Computed values

Calculations on trigonal Sn3Si3C4Ge2 (space group P3m1) (under 10 GPa) with GGA-PBE yield a unit cell dimension a of 3.253 angstrom, a unit-cell parameter c of 20.04 angstrom, a ρ of 5.732 g cm⁻³, an average nearest-neighbour interatomic distance of 2.101 angstrom, a minimum distance from Sn to its nearest neighbors of 2.073 angstrom and a distance from Sn to its farthest first-shell neighbor of 3.253 angstrom. Calculations on tetragonal zirconium titanate (space group P-4m2) (under 6 GPa) with GGA-PBEsol yield a unit cell dimension a of 3.457 angstrom, a unit-cell parameter c of 5.064 angstrom, a ρ of 5.572 g cm⁻³, an average nearest-neighbour interatomic distance of 1.982 angstrom, a minimum distance from Zr to its nearest neighbors of 2.011 angstrom and a distance from Zr to its farthest first-shell neighbor of 2.011 angstrom. As measured, ZrTiO4 (orthorhombic, Pbcn) at ambient pressure has a density of 5.15 g/cm³ (theoretical density from unit cell). Calculations on monoclinic RuHfSr2O6 (space group C2/m) with r²SCAN yield a unit cell dimension a of 9.799 angstrom, a b lattice parameter of 5.652 angstrom, a unit-cell parameter c of 5.703 angstrom, a ρ of 7.109 g cm⁻³, an average nearest-neighbour interatomic distance of 2.111 angstrom and a conventional-cell β of 125.5 °. With PBE+D3(BJ), we obtain for trigonal ReMoS4 (space group P-3m1) (under 6 GPa) a unit cell dimension a of 3.079 angstrom, a unit-cell parameter c of 22.85 angstrom, a ρ of 7.264 g cm⁻³, an average nearest-neighbour interatomic distance of 2.380 angstrom, a minimum distance from Mo to its nearest neighbors of 2.378 angstrom and a distance from Mo to its farthest first-shell neighbor of 2.378 angstrom.